Calculated properties

With r²SCAN on HSE06 geometries, we obtain for a H_i center in germanium (Ge) (at the measured lattice, charge 0, spin 1/2, about D3d symmetry, nucleus: Ge with 4 Ge at 2.44 to 2.45 Å, 7.66 Å from the atom with the most spin, mean of 6 alike) (remark: this charge is never the stable one; probably depends on the cell's size; the isotropic part lacks core polarization) an isotropic ⁷³Ge hyperfine coupling a of -9.14 MHz and an axial ⁷³Ge hyperfine coupling b (A∥ = a + 2b) of -0.10 MHz.

Calculations on a Fe_Ge center in rutile germanium dioxide (charge 0, spin 1, about D2h symmetry, nucleus: Ge with 6 O at 1.87 to 1.91 Å, 2.86 Å from the atom with the most spin, mean of 2 alike) with r²SCAN on HSE06 geometries (remark: the isotropic part lacks core polarization) yield an isotropic ⁷³Ge hyperfine coupling a of 3.71 MHz and an axial ⁷³Ge hyperfine coupling b (A∥ = a + 2b) of -0.10 MHz.

Calculations on a Co_i center in zinc-blende Si0.5Ge0.5 (an ordered alloy, charge 0, spin 3/2, about Td symmetry, nucleus: Ge with 4 Si at 2.40 Å, 4.81 Å from the atom with the most spin, mean of 4 alike) with HSE06 (remark: the isotropic part lacks core polarization) yield an isotropic ⁷³Ge hyperfine coupling a of -3.05 MHz and an axial ⁷³Ge hyperfine coupling b (A∥ = a + 2b) of -0.06 MHz.